Simulation summary

DFT (r2SCAN) run on AlGa4InSb6 (space group P3m1, #156), under uniaxial strain of -4.5% in the [11-20] direction (remark: without LO-TO splitting) finished: highest Γ-point phonon frequency = 329 cm^-1
MACE-MPA-0 (machine-learned potential) run on Sb2Te5 (space group Fdd2) finished: E_f = -0.01 eV atom⁻¹